crystal & symmetry & method & remark & result \\
\hline
MgZn$_{2}$Te$_{3}$ & Cc, monoclinic & r2SCAN+rVV10 & - & share of the equilibrium shape on its main form of face 33 %; sphericity of the equilibrium shape 0.905 \\
FeCo$_{6}$ & R$\bar{3}$, rhombohedral & r2SCAN meta-GGA & 44% if the elements aren't told apart & share of the equilibrium shape on its main form of face 34 % \\
Fe$_{7}$Co$_{2}$ & P$\bar{3}$m1, trigonal & r2SCAN meta-GGA & 40% if the elements aren't told apart & share of the equilibrium shape on its main form of face 21 % \\
Cu3GeSe4 & I-42m & r2SCAN+rVV10 & 36% if the elements aren't told apart & share of the equilibrium shape on its main form of face 26 % \\
PbSnSe$_{2}$ & R$\bar{3}$m, rhombohedral & r2SCAN+rVV10 & 66% if the elements aren't told apart & share of the equilibrium shape on its main form of face 34 % \\
LiDy4S5 & I4/m & r2SCAN+rVV10 & 96% if the elements aren't told apart & share of the equilibrium shape on its main form of face 63 % \\
Gd$_{2}$NiRu$_{3}$ & R$\bar{3}$m, rhombohedral & r2SCAN meta-GGA & 37% if the elements aren't told apart & share of the equilibrium shape on its main form of face 21 % \\
GdZrNi2As2 & P-3m1 & r2SCAN meta-GGA & 52% if the elements aren't told apart & share of the equilibrium shape on its main form of face 27 % \\